[DFT-PBEsol] LiZnCl3, 2D sheet: ionisation energy = 7.79 eV